{"formula": "Y2Rh2Zn", "sg": "C2/c", "case": "(010) surface, 10.6 Å film", "xc": "WC", "work function [eV]": 2.80}
{"formula": "Hf₃Pd₅", "sg": "P4/mmm, #123", "case": "(1 1 0)-oriented surface, film thickness 9.6 Å", "xc": "mBEEF", "work function [eV]": 4.20}
{"formula": "ordered PtGe₀.₅Si₀.₅", "sg": "Pmc2₁, #26", "case": "(1 0 0)-oriented surface, film thickness 9.1 Å", "xc": "r2SCAN+SOC", "work function [eV]": 4.93}
{"formula": "URh2Ge2", "sg": "P4/nmm", "case": "(100) surface, 6.2 Å film", "xc": "r2SCAN+SOC", "remark": "not the ground state", "work function [eV]": 4.11}
{"formula": "Al₂Fe₃", "sg": "Fdd2, #43", "case": "(1 0 0)-oriented surface, film thickness 6.4 Å", "xc": "PBEsol", "remark": "doubtful: the cells may differ in a second way, such as a distortion that only some of them made, so their differences needn't come from the stated change", "work function [eV]": 4.76}
{"formula": "Cu3Au-type MgPt₃", "case": "(1 1 1)-oriented surface, film thickness 4.5 Å", "xc": "r²SCAN", "work function [eV]": 4.81}
{"formula": "Al₂IrSc", "sg": "Cmcm, #63", "case": "(0 0 1)-oriented surface, film thickness 3.5 Å", "xc": "r2SCAN+SOC", "work function [eV]": 3.59}
{"formula": "RuCo4Ni", "sg": "Amm2", "case": "(010) surface, 7.5 Å film", "xc": "PBEsol", "work function [eV]": 4.59}
{"formula": "CoRh₂Se₆", "sg": "C2/m, #12", "case": "(1 1 0)-oriented surface, film thickness 3.6 Å", "xc": "HSE06", "work function [eV]": 4.89}
{"formula": "Nb₄Ru", "sg": "C2/m, #12", "case": "(1 1 0)-oriented surface, film thickness 12.7 Å", "xc": "WC", "work function [eV]": 3.67}
{"formula": "MoNbV₂", "sg": "P4/mmm, #123", "case": "(1 1 0)-oriented surface, film thickness 8.7 Å", "xc": "HSE12", "work function [eV]": 4.69}
{"formula": "Ag₈GaZn₂", "case": "(001)-cut slab, thickness: approx. 12 Å, indexing: ordered cell, substitution: Li for outermost Ag", "xc": "PBEsol", "work function [eV]": 3.32}
{"formula": "Cu₂La₃Zn₇", "sg": "C2/m, #12", "case": "(1 0 0)-oriented surface, film thickness 8.8 Å", "xc": "HSE06", "work function [eV]": 3.08}
{"formula": "MnNiS4", "sg": "C2/m", "case": "sheet, 2 layers", "xc": "PBEsol+SOC", "work function [eV]": 5.80}
{"formula": "NaPoSe₂", "sg": "I4₁/amd, #141", "case": "(0 0 1)-oriented surface, film thickness 11.9 Å", "xc": "PBEsol", "remark": "doubtful", "work function [eV]": 4.32}
{"formula": "TiNb3C3", "sg": "R3m", "case": "(11-20) surface, 7.7 Å film", "xc": "HSEsol", "work function [eV]": 3.49}
{"formula": "tin sesquiselenide", "sg": "R3̄m, #166", "case": "2D sheet, 2 monolayers", "xc": "HISS", "work function [eV]": 5.19}
{"formula": "Co₂Ni₃Pt", "sg": "Amm2, #38", "case": "(0 1 0)-oriented surface, film thickness 3.9 Å", "xc": "HSE06", "remark": "doubtful: the run may have ended in a false, metastable or unconverged electronic or spin state", "work function [eV]": 4.54}
{"formula": "Au₃Cu₂Pd₃", "sg": "Immm, #71", "case": "(1 0 0)-oriented surface, film thickness 9.8 Å", "xc": "rev-vdW-DF2", "work function [eV]": 5.40}
{"formula": "LaAg2Si2", "sg": "I4/mmm", "case": "(100) surface, 8.5 Å film", "xc": "HSE06", "work function [eV]": 3.79}
{"formula": "Cu₂GaZr", "sg": "P6₃/mmc, #194", "case": "(101̄0)-oriented surface, film thickness 7.2 Å", "xc": "r²SCAN", "work function [eV]": 3.86}
{"formula": "B₃W₄", "case": "(010)-cut slab, t ≈ 8 Å, outermost W atoms replaced with Mo", "xc": "vdW-DF3-opt1", "work function [eV]": 4.69}
{"formula": "Co₂P₂Th", "sg": "P4/nmm, #129", "case": "(1 0 0)-oriented surface, film thickness 6.0 Å", "xc": "PBEsol", "work function [eV]": 3.87}
{"formula": "CuHfPd", "sg": "I4mm, #107", "case": "(1 1 0)-oriented surface, film thickness 9.5 Å", "xc": "HSE06", "work function [eV]": 4.30}